Crystal, Space group, Method, Remark, Ratio of bulk to shear moduli (K/G), Longitudinal wave speed cL [km s⁻¹], vt [km s⁻¹], Average elastic wave velocity vm [km s⁻¹], Characteristic Debye temperature Θ [K], Minimal lattice thermal conductivity (k_min) [W m⁻¹ K⁻¹]
CaZn(TeO3)2, C2/c, r²SCAN+rVV10, -, 2.00, 3.38, 1.85, 2.07, 240, 0.60
Na3B7O12, P-1, r²SCAN, -, 1.44, 5.69, 3.42, 3.78, 512, 1.4
HoOsB2, Pnma, r²SCAN, "metallic, and in good metals electrons carry most of the heat", 1.59, 5.65, 3.30, 3.66, 473, 1.3
BaBi2O5, Cmcm, r²SCAN, "metallic, and in good metals electrons carry most of the heat", 3.76, 4.24, 1.88, 2.12, 242, 0.66